First-principles data

Formula	Symmetry	System	Method	Remark	Substitution energy [eV]
N4 Ti1 Zr3	P4/mmm	Pb substituting for Zr (PbZr) (site 1 of 2), +0.75% (001) epitaxial strain, dopant fraction 1/12	PBEsol	doubtful: it includes the strain energy of another functional's geometry	7.02
Al5 Zn2	C2/m	Hg substituting for Zn (HgZn), 1 out of 10	LDA	doubtful: it includes the strain energy of another functional's geometry	0.21
WSiC2	P3m1	Al substituting for Si (site 2 of 3), 1 in 12	r2SCAN	-	-0.04
H-phase Ti2AlN	-	B substituting for N (BN), 1 out of 8	PBE	doubtful: it includes the strain energy of another functional's geometry	2.72
Hf1 Si4 Ti3	Pm	Sc substituting for Hf (ScHf), 1 out of 4	PET-OMat-S (machine-learned potential)	-	0.08
Hf1 O8 Si2 Zr1	I-4m2	Al substituting for Si (AlSi) (site 2 of 2), 1 out of 6	PBEsol	-	2.98
C1 In2 N1 Sc6	Fm-3m	Ga substituting for In (GaIn), 1 out of 8	r2SCAN	-	0.05
Ge3 Si2 Sn1	P3m1	Sb substituting for Sn (SbSn), 1 out of 4	PET-OMat-S (machine-learned potential)	-	0.30
Mo1 S4 W1	P-6m2	Nb substituting for Mo (NbMo), 1 out of 4	r2SCAN	doubtful: it includes the strain energy of another functional's geometry	-0.43
chalcopyrite AgInSe2	I-42d	Sn substituting for In, 1 in 8	PET-OMat-S+D3(BJ) (machine-learned potential)	-	0.75
ScAlSe3	P3m1	Sn substituting for Al, 1 in 7	rev-vdW-DF2	-	2.00
Cd1 Li2 Pb1	Fm-3m	Hg substituting for Cd (HgCd), 1 out of 8	SevenNet-l3i5 (machine-learned potential)	-	-0.07
InTe	-	Sb substituting for Te in a sheet, 1 in 18	PET-OMat-S+D3(BJ) (machine-learned potential)	-	1.15
Be4 Ga1 Re1	F-43m	Zn substituting for Ga (ZnGa), 1 out of 4	PBE	doubtful: it includes the strain energy of another functional's geometry	0.23
TiNbS4	Cmmm	P substituting for S (next to 2 Nb and 1 Ti), 1 in 16	PET-OMat-S (machine-learned potential)	-	1.24
tantalum disilicide	P3_212	As substituting for Si (AsSi), 1 out of 18	r2SCAN	-	0.59